HSE06 (partly with r2SCAN force constants) + T-matrix and Boltzmann transport run on m-HfO2, Sc_Hf, charge -1, no free-carrier scattering, averaged over directions (remark: the same calculation in r2SCAN missed its lab check on dopants that give free carriers; the defect's scattering is probably a little low; the host's anharmonic force constants fit less well than usual) finished: defect concentration for a 10% reduction in lattice thermal conductivity at room temperature = 1.7e+20 cm⁻³
r2SCAN with a full core hole run on amorphous InGaZnO4 of low density (4.75 g/cm³), O atom (neighbours Ga at 1.83 Å (which has 4 O), Zn at 1.86 Å (3 O), Ga at 1.92 Å (3 O); 2.27 Å from the defect) at an O vacancy (charge 0; the missing O was bonded to 1 In, 1 Ga and 1 Zn; nearest metals Ga at 1.5 Å, In at 1.9 Å, Zn at 2.2 Å, Ga at 3.3 Å and Ga at 3.4 Å), 1 eV broadening, energy scale calibrated to ZnO's measured peak (remark: such values missed their lab check; a learned potential made the glass) finished: E_onset (O K-edge, σ = 0.25 Mb) = 532.12 eV, center of mass of the O K-edge XAS spectrum between 528 and 548 eV = 538.70 eV, X-ray absorption peak energy Ep (O K edge, 1st of 2 peaks) = 534.4 eV, photon energy of O K-edge absorption peak 2 of 2 = 537.9 eV
HSE06-D3(BJ)//r2SCAN+rVV10 with a CCSD(T) cluster correction run on SiO2(101) surface in the α-cristobalite phase with a silanol number of 4.9 OH/nm² (single silanols), etch step (*CH2)(*O)2SiF + HF(g) + H2O(g) → (*CH2)(*O)SiF2 + *OH + H2O(g) (HF breaking the Si-O back bond, with H2O as the proton's relay; CH2 in place of one of the site's O neighbours), 1.63 nm² cell (remark: r2SCAN+rVV10 missed its lab check on barriers) finished: forward barrier from the adsorbed state = 1.59 eV, ΔE‡ measured from the separated reactants = 0.41 eV, backward barrier from the surface-bound products = 0.59 eV
ωB97X-D3(BJ) run on gaseous Ni(CH2CHCH2)Cp finished: molecular dipole moment = 0.98 D
r2SCAN with HSE06 band edges run on hexagonal La2O3 [P-3m1], Zn_i (remark: a lower state may be missing; such peaks were too low in GaN) finished: peak emission energy Eem for hole capture at charge 0 (if radiative) = 2.09 eV
transition-state theory on r2SCAN+rVV10 run on bare silicon (001) wafer surface, 2×1 reconstructed, reaction Ge2H6(g) → Ge2H5* + H* (dissociative adsorption; Ge2H5 goes to the Ge atom and H to the Si atom) at the two atoms of one dimer (bare Si and bare Ge), 2.36 nm² cell (remark: this method missed its lab check on barriers; a barrierless path may exist) finished: log k (base 10, s⁻¹) referenced to the adsorbed state, T = 800 °C = 10.6, log k (base 10, s⁻¹) referenced to the adsorbed state, T = 1000 °C = 10.8
RPBE//rev-vdW-DF2 run on reaction Ru(CH3C(CH)CHC(CH2)CH3)(dmpd)* → Ru(dmpd)* + CH3C(CH)CHC(CH2)CH3* on Ru(0001), dmpd: 2,4-dimethylpentadienyl (remark: this method puts whole depositions too far uphill) finished: reaction energy at infinite separation of the adsorbed species = -0.68 eV
PBEsol + Boltzmann transport with electron-phonon scattering run on MgAg2In [Fm-3m] (remark: the same calculation in r2SCAN missed its lab check on Hall coefficients for a constant mean free path; the lattice has imaginary phonons at 295 K in one or more functionals) finished: normal Hall coefficient at 295 K (low field, negative for n-type conduction) = 1.22 ×10⁻¹⁰ m³/C, phonon-limited μH(295 K) = 19 cm²/(V s)
harmonic transition-state theory on RPBE//rev-vdW-DF2 run on the reaction Si3H8* + Br* → SiH3SiH2SiH2* + HBr* on Si-terminated TiSi(210) (axes b < c < a) (remark: an adsorbate has partly split; a lower path, on which other bonds change too, may exist) finished: common logarithm of the rate constant of the forward reaction in s⁻¹ per site, at 200 °C and unit coverages = -3.0, common logarithm of the rate constant of the forward reaction in s⁻¹ per site, at 300 °C and unit coverages = -0.1, common logarithm of the rate constant of the forward reaction in s⁻¹ per site, at 400 °C and unit coverages = 1.9, 300 °C reverse rate constant per site at unit coverages, log10(k/s⁻¹) = 7.6
PBEsol on HSE06 geometries run on beta-Si3N4 [P63/m], interstitial Ti, charge +1, spin 3/2, about S6 symmetry, nucleus: Si with 4 N at 1.73 to 1.74 Å, 5.75 Å from the atom with the most spin, mean of 6 alike (remark: the isotropic part lacks core polarization) finished: isotropic part of the ²⁹Si hyperfine tensor = -0.63 MHz, ²⁹Si anisotropic hyperfine parameter b (with A∥ = a + 2b) = -0.11 MHz
DD-r2SCAN run on wurtzite GaN, Ga_i, in its lowest form at each charge (remark: not checked against measurements) finished: defect relaxation volume in charge state +2 at EF = E_VBM = 17.4 Å3, charge-state +2 relaxation volume, Fermi level pinned to the conduction band edge = 29.5 Å3, slope of defect formation energy vs. (001) biaxial tensile strain, charge state +2, Fermi level at VBM = -320 meV/%, strain derivative of the defect formation energy under uniaxial tension along [100], charge state +2, Fermi level at the VBM = -108 meV/%
r²SCAN run on amorphous multicomponent oxide with In, Ga and Zn cations in a mole ratio of 2:1:1, O atom (bonded to 2 In and 1 Ga; 3.05 Å from the defect) at an O vacancy holding one H (charge +1; as H on metal; the missing O was bonded to 1 In, 1 Ga and 1 Zn; nearest metals Ga at 1.7 Å, Zn at 2.1 Å, In at 2.1 Å, In at 3.6 Å and In at 3.8 Å) (remark: not checked against measurements; a learned potential made the glass; without the cell's charged background, about 0.2 eV higher per unit of positive charge; with the core hole its sign may differ) finished: O 1s XPS binding energy shift (initial-state approximation) referenced to the mean of all O sites in the defect-free film = 0.00 eV, initial-state contribution to the O 1s binding energy shift, referenced to the same atom with no defect present = 0.24 eV
DFT-LDA run on wurtzite-type GaN with magnesium substituted on 8.33% and zirconium on 8.33% of the cation sites, (0001) film at -2% biaxial strain, one quasi-random Ga40Mg4Zr4N48 cell, single domain (remark: not checked against measurements) finished: elastic constant C11 = 346 GPa, elastic constant C12 = 164 GPa, elastic constant C13 = 120 GPa, elastic constant C33 = 364 GPa, elastic constant C44 = 76 GPa
DFT-LDA run on Pca21-phase ZrO2 doped with 3.12% Gd and 3.12% Sc (cation-site basis) and containing 1.56% compensating O vacancies (O-site basis), stress-free, one quasi-random Zr30GdScO63 cell, uniform polarization reversal through the tetragonal structure (remark: not checked against measurements) finished: switching barrier Eb = 27.0 meV per formula unit, energy difference between the reversed and initial states at fixed dopant positions = 8.1 meV per formula unit, half of the polarisation reversal 2P_s along the c-axis = 51.5 μC/cm2
r²SCAN run on diamond cubic Si [Fd-3m], Y_i, net spin 1 μB at charge +2 and 2 μB at charge +1 (remark: the spin is unsure) finished: configuration coordinate displacement ΔQ for the +2/+1 transition = 0.85 amu^½ Å, largest atom displacement on changing charge state, +2/+1 = 0.06 angstrom
HSE06 (relaxed in HSE06) run on peroxide state of self-trapped holes (charge +2) in amorphous In-Zn oxide with cation ratio In:Zn = 1:3, on atoms within a few Å of an O site at the top of the valence band, originally bonded to Zn at 1.96 Å, Zn at 2.03 Å, In at 2.17 Å, In at 2.18 Å (remark: a learned potential made the glass; not checked against measurements, and a related check on crystals missed; one site in one model; a lower form of another sort isn't counted) finished: effective correlation energy U = -0.81 eV